Within DFT (PBEsol), a 2D form of WMoS₃Se (-0.8% uniaxial strain in its plane, at right angles to a shortest lattice vector) (remark: doubtful) is found to have an IP of 5.85 eV.

Mg₄SnSiO₈ in F4̄3m was studied in DFT (PBE), where its ΔE_f equals -2.49 eV per atom.

W2Mo2Se5Te3 in P3m1 (+3.6% shear strain between [11-20] and [1-100]) was studied in PBE+D3(BJ), where its strain energy E_s equals 6.006 meV atom⁻¹ and its shear stress component equals 2.495 GPa.

Within DFT (PBEsol), NiTl₄ in Im3̄m (at 2 GPa) is found to have a volume of 24.3 Å³ per atom.